Relaxed structures from a DFT study of the aqueous cleavage of the Si-O bond of Si(OSiH3)3-OSiH3 (a cluster model of SiO2) by HF with H3PO4; 3 further explicit waters, its parts already together

They can include metastable forms and fragments. Learned potentials proposed many of the starting structures.

The reactants' complex (1 F, 22 H, 11 O, 1 P and 5 Si atoms, singlet), relaxed in B3LYP-D4 in a continuum of water:
40
pbc="F F F"
Si -1.87 -2.037 -3.114
O -1.02 -1.155 -1.972
Si 0.103 -1.495 -0.828
O 1.4 -0.544 -1.112
Si 2.278 -0.02 -2.436
O -0.475 -1.103 0.612
Si -0.752 -1.296 2.226
O 0.479 -3.054 -0.941
Si 1.56 -4.304 -0.92
F 1.558 4.246 3.636
O 1.382 3.763 1.295
P 0.755 2.526 0.703
O 0.336 2.623 -0.74
O 1.83 1.359 0.888
O -0.52 2.089 1.546
O -3.003 1.611 0.441
O -1.656 1.52 -1.714
O -0.186 2.178 4.122
H -0.913 -2.664 -4.051
H -2.74 -1.07 -3.813
H -2.674 -3.073 -2.428
H 2.906 -1.194 -3.082
H 3.302 0.911 -1.923
H 1.369 0.658 -3.385
H 0.369 -0.709 2.993
H -2.02 -0.614 2.562
H -0.859 -2.744 2.524
H 1.194 -5.241 -2.004
H 2.926 -3.772 -1.138
H 1.479 -4.982 0.393
H 1.49 4.039 2.629
H 0.283 1.388 4.436
H -0.776 1.98 -1.328
H 1.682 0.586 0.299
H -2.195 1.765 0.984
H -3.35 0.753 0.732
H -1.44 0.575 -1.909
H -2.303 1.507 -0.908
H -0.401 2.089 2.555
H 0.471 2.905 4.173

The products' complex (1 F, 22 H, 11 O, 1 P and 5 Si atoms, singlet), relaxed in B3LYP-D4 in a continuum of water:
40
pbc="F F F"
Si 2.639 1.944 1.026
O 1.021 1.751 0.718
Si -0.302 2.378 0.055
O -0.432 2.092 -1.512
Si -0.015 2.113 -3.108
O -1.65 1.91 0.809
Si -2.242 1.035 2.098
O 1.149 -1.657 1.375
Si 1.418 -1.511 3.005
F -0.208 3.976 0.239
O 0.085 -0.906 -2.208
P -1.1 -1.413 -1.307
O -1.146 -2.983 -1.423
O -0.998 -0.926 0.099
O -2.401 -1.001 -2.058
O -3.462 1.271 -1.468
O 2.361 -0.841 -0.971
O 0.864 -4.011 -0.105
H 3.173 0.676 1.558
H 2.802 3.02 2.032
H 3.338 2.318 -0.224
H -1.022 1.352 -3.873
H 1.338 1.544 -3.289
H -0.014 3.525 -3.561
H -1.168 0.254 2.74
H -3.336 0.171 1.615
H -2.78 2.016 3.07
H 0.405 -2.282 3.769
H 2.768 -2.069 3.251
H 1.37 -0.096 3.442
H -4.366 1.151 -1.136
H 0.994 -0.874 -1.748
H 0.617 -4.757 0.463
H 0.29 -1.324 0.968
H -2.958 1.623 -0.711
H -2.809 -0.095 -1.817
H 2.117 -1.164 -0.073
H 2.984 -1.497 -1.32
H -0.387 -3.443 -0.928
H 1.064 -3.269 0.511

The reactants' complex (1 F, 22 H, 11 O, 1 P and 5 Si atoms, singlet), relaxed in B3LYP-D4 in a continuum of water:
40
pbc="F F F"
Si 3.249 0.7 -0.135
O 1.646 0.237 -0.307
Si 0.889 -0.88 -1.237
O 1.966 -1.438 -2.299
Si 2.804 -2.708 -2.945
O -0.375 -0.211 -1.968
Si -1.058 1.045 -2.792
O 0.369 -2.081 -0.273
Si -0.943 -3.096 -0.098
F -3.1 0.558 -0.041
O 0.066 1.665 1.413
P -0.654 0.781 2.512
O 0.406 -0.02 3.326
O -1.447 1.669 3.396
O -1.468 -0.321 1.739
O 1.656 -1.999 2.277
O -2.934 3.707 2.444
O -3.297 2.911 -0.023
H 3.283 1.641 1.003
H 4.069 -0.5 0.142
H 3.701 1.358 -1.38
H 4.25 -2.414 -2.83
H 2.471 -3.946 -2.202
H 2.423 -2.848 -4.368
H -0.281 1.289 -4.031
H -1.038 2.261 -1.948
H -2.446 0.669 -3.132
H -2.183 -2.386 -0.477
H -0.98 -3.52 1.316
H -0.744 -4.269 -0.979
H -2.103 0.021 1.04
H 0.608 1.161 0.756
H 0.913 -0.786 2.872
H -2.361 2.994 2.828
H 2.617 -1.875 2.229
H 1.355 -2.089 1.351
H -3.144 3.258 0.916
H -2.411 4.521 2.509
H -2.593 3.296 -0.571
H -3.181 1.642 -0.035

An intermediate (1 F, 22 H, 11 O, 1 P and 5 Si atoms, singlet), relaxed in B3LYP-D4 in a continuum of water:
40
pbc="F F F"
Si 3.388 2.912 1.263
O 2.28 1.722 0.995
Si 0.839 1.579 0.187
O 0.785 1.129 -1.439
Si 0.941 2.106 -2.787
O -0.625 1.893 0.935
Si -1.221 1.478 2.425
O 0.756 -0.133 0.679
Si 1.993 -1.039 1.307
F 0.933 3.233 -0.312
O -0.024 -1.267 -2.144
P -1.44 -1.586 -1.54
O -1.864 -2.959 -1.935
O -1.315 -1.395 0.014
O -2.477 -0.548 -2.069
O -2.594 1.807 -1.061
O -1.285 -3.682 1.638
O -1.662 -4.977 -0.478
H 4.456 2.317 2.101
H 2.78 4.054 1.989
H 3.979 3.392 -0.009
H -0.184 3.061 -2.9
H 0.896 1.17 -3.935
H 2.239 2.815 -2.787
H -1.955 0.194 2.365
H -2.153 2.552 2.837
H -0.111 1.373 3.4
H 1.483 -2.434 1.351
H 3.198 -1.004 0.446
H 2.343 -0.628 2.686
H -1.915 1.937 -0.363
H 0.357 -0.376 -1.868
H -2.514 -5.45 -0.452
H -0.472 -0.866 0.327
H -2.422 2.498 -1.72
H -2.474 0.397 -1.663
H -1.302 -2.8 1.204
H -0.379 -3.778 1.977
H -1.76 -4.16 -1.13
H -1.5 -4.537 0.462

An intermediate (1 F, 22 H, 11 O, 1 P and 5 Si atoms, singlet), relaxed in B3LYP-D4 in a continuum of water:
40
pbc="F F F"
Si 3.409 2.708 1.022
O 2.296 1.498 0.889
Si 0.67 1.39 0.583
O 0.039 1.289 -0.982
Si -0.277 2.541 -2.05
O -0.479 1.382 1.795
Si -0.597 0.839 3.351
O 0.814 -0.387 0.648
Si 2.213 -1.277 0.71
F 0.565 3.112 0.475
O -1.073 -0.909 -1.765
P -2.084 -1.472 -0.708
O -2.596 -2.821 -1.206
O -1.349 -1.578 0.646
O -3.327 -0.568 -0.583
O -3.012 1.643 0.586
O 0.924 -2.853 -2.551
O -0.942 -4.578 -1.708
H 3.071 3.624 2.137
H 3.513 3.478 -0.241
H 4.709 2.056 1.304
H -1.354 3.425 -1.558
H -0.731 1.863 -3.287
H 0.954 3.31 -2.334
H -2.037 0.824 3.697
H 0.129 1.762 4.256
H -0.029 -0.522 3.488
H 1.779 -2.693 0.627
H 3.106 -0.98 -0.434
H 2.94 -1.083 1.985
H -2.147 1.627 1.053
H -0.577 -0.065 -1.48
H -1.877 -3.61 -1.399
H -0.398 -1.097 0.69
H -3.678 1.794 1.276
H -3.207 0.344 -0.082
H 0.35 -2.076 -2.404
H 1.09 -2.868 -3.506
H -0.164 -4.049 -2.041
H -0.639 -5.024 -0.9

An intermediate (1 F, 22 H, 11 O, 1 P and 5 Si atoms, singlet), relaxed in B3LYP-D4 in a continuum of water:
40
pbc="F F F"
Si 2.446 3.445 1.709
O 1.615 2.098 1.23
Si 0.364 1.731 0.228
O 0.635 1.253 -1.345
Si 0.807 2.201 -2.714
O -1.18 1.532 0.771
Si -2.018 1.031 2.11
O 0.731 -0.073 0.762
Si 2.095 -0.591 1.619
F 0.111 3.343 -0.221
O 0.143 -1.28 -2.198
P -1.165 -1.843 -1.51
O -1.283 -3.31 -1.981
O -1.083 -1.645 -0.02
O -2.412 -1.163 -2.152
O -2.892 1.269 -1.498
O -0.562 -3.802 1.639
O -0.016 -5.064 -0.683
H 3.495 2.98 2.644
H 1.54 4.391 2.4
H 3.072 4.109 0.542
H -0.47 2.872 -3.047
H 1.169 1.257 -3.795
H 1.888 3.191 -2.525
H -1.247 0.015 2.86
H -3.302 0.466 1.641
H -2.27 2.202 2.982
H 1.975 -2.066 1.623
H 3.317 -0.178 0.903
H 2.064 -0.078 3.001
H -2.324 1.485 -0.729
H 0.418 -0.383 -1.867
H -0.111 -4.707 0.242
H 0.017 -0.762 0.486
H -2.644 1.904 -2.188
H -2.582 -0.181 -1.9
H -0.762 -2.979 1.138
H 0.209 -3.581 2.184
H -0.721 -4.029 -1.473
H 0.936 -5.057 -0.87
